First-principles data

[r²SCAN+D3(BJ)] SnSSe (space group No. 156), sheet, 5 ML (remark: doubtful): ionization energy = 6.65 eV
[HSE06@PBE] rutile GeO2, (101) face, 9.7 Å thin film: ionization energy = 8.82 eV
[DFT (PBE)] CuPt-ordered Ga2PAs, (11-20) face, 5.9 Å thin film: ionization energy = 5.24 eV
[PBE0@PBE] rutile MgF2 (space group P42/mnm), (001) surface, 10.8 Å film: ionization energy = 10.14 eV
[r2SCAN meta-GGA] LiCuCl2 (space group No. 156), (11-20) face, 7.8 Å thin film: ionization energy = 5.44 eV
[DFT (PBEsol)] AuSbTe2 (space group No. 160), (11-20) face, 4.2 Å thin film: ionization energy = 3.99 eV
[r²SCAN+D4] rock salt MgO, (110) face, 19.3 Å thin film: ionization energy = 4.83 eV [expt.: MgO (Fm-3m): ionisation energy = 6.7 eV (MIES)]
[DFT-LDA] MoSeTe (space group No. 160), sheet, 3 ML (remark: doubtful): ionization energy = 5.42 eV
[r2SCAN meta-GGA] Sb4SeTe5 (space group P2/m), sheet, 2 layers: ionization energy = 4.79 eV
[rev-vdW-DF2] CsYHgSe3 (space group No. 63), (110) face, 8.1 Å thin film: ionization energy = 5.22 eV
[r²SCAN+D3(BJ)-ATM] BSbO4 (space group I41/amd), (110) surface, 6.7 Å film: ionization energy = 8.45 eV
[r2SCAN meta-GGA] AlBNP (space group No. 156), (11-20) face, 9.5 Å thin film: ionization energy = 5.16 eV
[PBE+D3(BJ)] In2SeS (space group Cm), sheet, 1 layer (remark: doubtful): ionization energy = 6.21 eV
[TPSS] MgZn3S3Se (space group Cm), (010) surface, 5.8 Å film: ionization energy = 6.12 eV
[DFT (PBE)] stishovite (SiO2) (space group P42/mnm), (001) surface, 8.1 Å film: ionization energy = 6.82 eV [expt.: SiO2 (amorphous): ionisation energy = 9.4 eV]
[DFT (PBEsol)] Li2GeO3 (space group No. 36), (100) face, 9.6 Å thin film: ionization energy = 6.20 eV
[DFT (PBEsol)] wolframite-type ScNbO4, (001) face, 7.6 Å thin film: ionization energy = 6.52 eV
[DFT (PBE)] beta-TaNO (space group P21/c), (001) surface, 10.3 Å film: ionization energy = 6.92 eV
[DFT (PBEsol)] monoclinic ZrO2 (space group P21/c), (010) surface, 7.8 Å film: ionization energy = 3.65 eV
[PBE+D3] InGaSe2 (space group P3m1), sheet, 1 layer (remark: doubtful): ionization energy = 6.10 eV
[WC] GeBiScTe4, neutral vacancy on the Te sublattice (next to 3 Ge and 3 Sc) in a sheet, calculated in a cell of 28 atoms (remark: doubtful): ionization energy = 5.33 eV
[DFT (PBE)] Ge2STe (space group No. 160), (11-20) face, 4.0 Å thin film: ionization energy = 4.89 eV
[revPBE] MgScAlO4 (space group No. 160), (11-20) face, 8.2 Å thin film: ionization energy = 5.39 eV
[r2SCAN meta-GGA] ZrSiC2 (space group No. 156), (11-20) face, 8.2 Å thin film (remark: doubtful: the cells may differ in a second way, such as a distortion that only some of them made, so their differences needn't come from the stated change): ionization energy = 3.56 eV